DFT results

crystal	case	method	minimum C–H bond length [Å]	maximum bond distance r_max(C–H) [Å]	d(C–Al) [Å]	height relative to the topmost heavy atom of the surface before adsorption [Å]
α-cristobalite SiO2(101) surface with 4.9 single silanol groups per nm²	C atom (bonded to 3 H and Al; one of 2 alike) of intact adsorbed AlHMe2, areal coverage of 0.61 per square nanometer	r2SCAN+rVV10	1.09	1.10	1.96	1.4